substitutional Ni on Al sites at the Σ5 (310)[001] STGB in L1₂ Al₃Sc (0.95 solutes per nm² of boundary) was studied in PBEsol (remark: not checked against measurements), where its segregation energy from the same sort of site in bulk Al₃Sc (negative if bound) at the most stable site equals -1.09 eV.